According to RPBE, diffusion of the pair of substitutional P and a vacancy on Si sites along the (112)[1-10] symmetric tilt grain boundary in C11b WSi2 (remark: not checked against measurements) has a segregation energy from the same defect in bulk WSi2 (negative if bound) of -1.80 eV.